rock-salt magnesium oxide, Ga–H complex (Ga_Mg–Hᵢ), charge +1, spin 1/2, about C4v symmetry, nucleus: Mg with 6 O at 2.04 to 2.20 Å and 1 H at 2.28 Å, 2.28 Å from the atom with the most spin, mean of 4 alike
functional: HSE06
remark: this charge is never the stable one
e²qQ/h for ²⁵Mg: -4.09 MHz
electric field gradient asymmetry parameter: 0.84
Voronoi spin population of the atom: -0.001 electrons